DFT results

Q: What does transition-state theory on r2SCAN+rVV10 (no better than guessing on published processes) give for the initial uptake of bis(cyclopentadienyl)cobalt after the inhibitor acetylacetone (enol) (100 Pa; a full layer wherever it stays) on bare Cu(111) versus amorphous SiO2 with 4.1 OH per nm² (precursor at 10 Pa) (remark: this method missed its lab check on sticking probabilities; first steps on ideal surfaces, not a film's selectivity; one patch of a glass that a learned potential made; the slab has a lower form; this approach missed its lab check on selectivity; uptake on Cu(111) is rough)?
A: The log10(R_Cu(111)/R_SiO₂) for uptake at 150 °C is -6.2.